Computed values

Crystal, Space group, Case, Functional, Remark, Result
C (carbon), Fd-3m, "substitutional Rh dopant, charge 0, spin 1/2, about C3v symmetry, nucleus: C with 4 C at 1.49 to 1.56 Å and 1 Rh at 2.49 Å, 1.49 Å from the atom with the most spin, mean of 3 alike", r2SCAN on HSE06 geometries, in a test radical the isotropic part was over 25% off the all-electron value, isotropic ¹³C hyperfine coupling a -16.4 MHz; axial ¹³C hyperfine coupling b (A∥ = a + 2b) 0.59 MHz
3C-silicon carbide, F-43m, "Be on the Si site, 3C polytype, charge 0, spin 1, about C2v symmetry, nucleus: C with 4 Si at 1.89 to 1.90 Å, 3.0 Å from the atom with the most spin, mean of 4 alike", HSE06 hybrid DFT, -, isotropic ¹³C hyperfine coupling a 4.98 MHz; axial ¹³C hyperfine coupling b (A∥ = a + 2b) 2.68 MHz; net spin on the atom (in its Voronoi cell) 0.047 electrons; net s spin on the atom (in its PAW sphere) 0.002 electrons; net p spin on the atom (in its PAW sphere) 0.029 electrons